According to r2SCAN+rVV10 with HSE06 band edges, the RbTmO₂(10-14)/cubic LaAlO₃(110) interface (remark: 4f levels left out) has a valence band offset E_v(RbTmO₂) − E_v(LaAlO₃) of 0.309 eV and a conduction band offset E_c(RbTmO₂) − E_c(LaAlO₃) of 0.557 eV. At the r2SCAN+rVV10 with HSE06 band edges level, the YF₃(010)/ZrCoBi(110) interface shows a valence band offset E_v(YF₃) − E_v(ZrCoBi) of -6.79 eV and a conduction band offset E_c(YF₃) − E_c(ZrCoBi) of 2.23 eV. According to r2SCAN+rVV10 with HSE06 band edges, the GdGaO₃(001)/Ba₃As₂O₈(01-12) interface (remark: 4f levels left out) has a valence band offset E_v(GdGaO₃) − E_v(Ba₃As₂O₈) of 0.794 eV and a conduction band offset E_c(GdGaO₃) − E_c(Ba₃As₂O₈) of 0.349 eV. According to r2SCAN+rVV10 with HSE06 band edges, the Sr₃P₄(100)/Ge(100) interface, fit 2 has a valence band offset E_v(Sr₃P₄) − E_v(Ge) of -0.558 eV and a conduction band offset E_c(Sr₃P₄) − E_c(Ge) of 0.271 eV. At the r2SCAN+rVV10 with HSE06 band edges level, Pnma LaYO3(100) on C2/m Al2O3(100) shows a valence band offset E_v(LaYO₃) − E_v(Al₂O₃) of 0.465 eV and a conduction band offset E_c(LaYO₃) − E_c(Al₂O₃) of 0.183 eV. According to r2SCAN+rVV10 with HSE06 band edges, the Ta₂O₅(100)/CuBSe₂(103) interface has a valence band offset E_v(Ta₂O₅) − E_v(CuBSe₂) of -3.42 eV and a conduction band offset E_c(Ta₂O₅) − E_c(CuBSe₂) of -1.08 eV. According to r2SCAN+rVV10 with HSE06 band edges, P63/mmc BN(0001) on P212121 GeF2(101) has a valence band offset E_v(BN) − E_v(GeF₂) of 0.0395 eV and a conduction band offset E_c(BN) − E_c(GeF₂) of 0.415 eV. According to r2SCAN+rVV10 with HSE06 band edges, the SnO₂(100)/YF₃(111) interface has a valence band offset E_v(SnO₂) − E_v(YF₃) of 1.99 eV and a conduction band offset E_c(SnO₂) − E_c(YF₃) of -5.47 eV. According to r2SCAN+rVV10 with HSE06 band edges, the ThCl₄(001)/CdP₂(100) interface has a valence band offset E_v(ThCl₄) − E_v(CdP₂) of -3.30 eV and a conduction band offset E_c(ThCl₄) − E_c(CdP₂) of -0.340 eV. According to r2SCAN+rVV10 with HSE06 band edges, I4/mcm TlInTe2(110) on I4/mcm KInTe2(110), fit 2 has a valence band offset E_v(TlInTe₂) − E_v(KInTe₂) of 0.589 eV and a conduction band offset E_c(TlInTe₂) − E_c(KInTe₂) of -0.108 eV. At the r2SCAN+rVV10 with HSE06 band edges level, the Na₂Se(111)/MgI₂(0001) interface shows a valence band offset E_v(Na₂Se) − E_v(MgI₂) of 2.17 eV and a conduction band offset E_c(Na₂Se) − E_c(MgI₂) of 0.979 eV. According to r2SCAN+rVV10 with HSE06 band edges, F-43m BAs(111)A on P-3m1 Pr2O3(0001), fit 2 (remark: 4f levels left out) has a valence band offset E_v(BAs) − E_v(Pr₂O₃) of 2.62 eV and a conduction band offset E_c(BAs) − E_c(Pr₂O₃) of -0.819 eV. In experiments on the interface of WSe2 with MoSe2, the valence band offset is 300 meV (WSe2's edge is the higher, monolayer heterobilayer, valence band edge at K, sub-micrometer ARPES). According to r2SCAN+rVV10 with HSE06 band edges, the MoSe₂(0001)/WSe₂(0001) interface has a valence band offset E_v(MoSe₂) − E_v(WSe₂) of -0.168 eV and a conduction band offset E_c(MoSe₂) − E_c(WSe₂) of -0.182 eV. According to r2SCAN+rVV10 with HSE06 band edges, the AlAs(110)/Bi₂In₄S₉(001) interface has a valence band offset E_v(AlAs) − E_v(Bi₂In₄S₉) of 0.838 eV and a conduction band offset E_c(AlAs) − E_c(Bi₂In₄S₉) of 0.514 eV. According to r2SCAN+rVV10 with HSE06 band edges, the Sr₄P₂O(001)/PbSe(100) interface has a valence band offset E_v(Sr₄P₂O) − E_v(PbSe) of -1.07 eV and a conduction band offset E_c(Sr₄P₂O) − E_c(PbSe) of 0.528 eV. At the r2SCAN+rVV10 with HSE06 band edges level, P4/nmm BiOI(001) on I4/mmm Ba2ZrO4(001) shows a valence band offset E_v(BiOI) − E_v(Ba₂ZrO₄) of -1.16 eV and a conduction band offset E_c(BiOI) − E_c(Ba₂ZrO₄) of -3.75 eV.